Calculated properties

ScRhPdZn (F-43m, No. 216); r2SCAN meta-GGA; volume 15.1 Å³ per atom
NaAlPo2 (I4/mcm, No. 140); r2SCAN shifted to the HSE06 gap with spin–orbit coupling; refractive index at long wavelengths 3.05; electronic permittivity 9.32; refractive index at 589 nm 3.96; birefringence at long wavelengths 0.361; birefringence at 589 nm 0.802; onset of direct absorption at 1 per μm 1.31 eV